Computed values

* 6-atom rhodium cluster on the bare (001) face of β-Mo₂N, minimum-energy configuration found, non-reacted with the surface: DFT (PBEsol) (remark: the same calculation in r2SCAN+rVV10 missed its lab check; rests on an intact structure that is metastable against reacting with the surface; the flat form isn't level) fragmentation energy into adsorbed clusters of 4 and 2 atoms 0.65 eV, fragmentation energy into adsorbed clusters of 3 and 3 atoms 0.68 eV
* indium cluster containing 6 atoms on alpha-cristobalite SiO₂(101), single silanol density 4.9 per nm², minimum-energy configuration found, non-reacted with the surface: HSE06+D3(BJ)//r2SCAN+rVV10 (remark: the same calculation in r2SCAN+rVV10 missed its lab check; a larger cell may hold a lower, longer shape) fragmentation energy into adsorbed clusters of 4 and 2 atoms 1.84 eV
* cluster of 6 Ru atoms on a WSe₂ monolayer, minimum-energy configuration found, non-reacted with the surface: r2SCAN+rVV10 (remark: this method missed its lab check; rests on an intact structure that is metastable against reacting with the surface; its magnetic state differs between methods) fragmentation energy into adsorbed clusters of 4 and 2 atoms 4.15 eV
* cluster of 6 Pt atoms on the clean (100) surface of distorted cubic TaN, minimum-energy configuration found, non-reacted with the surface: DFT (PBEsol) (remark: the same calculation in r2SCAN+rVV10 missed its lab check; rests on an intact structure that is metastable against reacting with the surface; a soft, vacancy-free slab, unlike the real crystal) fragmentation energy into adsorbed clusters of 4 and 2 atoms 1.92 eV
* a 6-atom Ni cluster on TiN(111), with a full layer of O in the places of the next N, lowest form found, unreacted with the surface: r2SCAN+rVV10 (remark: this method missed its lab check; rests on an intact structure that is metastable against reacting with the surface; an idealized termination) fragmentation energy into adsorbed clusters of 4 and 2 atoms 1.79 eV
* cluster of 6 Ta atoms on a WS₂ monolayer, minimum-energy configuration found, non-reacted with the surface: DFT (PBEsol) (remark: the same calculation in r2SCAN+rVV10 missed its lab check; a much lower form may have been missed; rests on an intact structure that is metastable against reacting with the surface) fragmentation energy into adsorbed clusters of 4 and 2 atoms 6.24 eV